A neutral Au vacancy in Hf₄AuGeN₂ (P-6m2) (32-atom supercell) was studied in hybrid DFT (HSE06), where its density of states within about 0.4 eV of the Fermi energy equals 0.339 states/eV per atom.
Within SCAN+rVV10, Ba at the La position (next to 4 Pd and 8 Si) in La₂PdSi₃ (Fmmm) (1 of 8 replaced) is found to have a density of states within about 0.4 eV of the Fermi energy of 0.417 states/eV per atom.